Computed values

[transition-state theory on ωB97M-V//r²SCAN+rVV10] amorphous SiO2 with 4.1 OH per nm², reaction OH* + iPrOH → OiPr* + H2O (iPrOH = isopropanol), 1.45 nm² cell, gas at 10 Pa (remark: r2SCAN+rVV10 missed its lab check on sticking probabilities; one patch of a glass that a learned potential made; the slab has a lower form): log10 of the site-normalised net rate (s⁻¹) at 150 °C, parallel reactions not considered = -6.9, log10 of the site-normalised net rate (s⁻¹) at 250 °C, parallel reactions not considered = -5.9, log10 of the site-normalised net rate (s⁻¹) at 350 °C, parallel reactions not considered = -5.1, log10 of the site-normalised net rate (s⁻¹) at 450 °C, parallel reactions not considered = -4.6